Calculated properties

formula, space group, functional, remark, volume [Å³/atom]
C6H2F2N2O, P212121, r2SCAN+D3(BJ), doubtful, 11.3
Al2BN2P, P3m1, MACE-MPA-0 (machine-learned potential), -, 11.4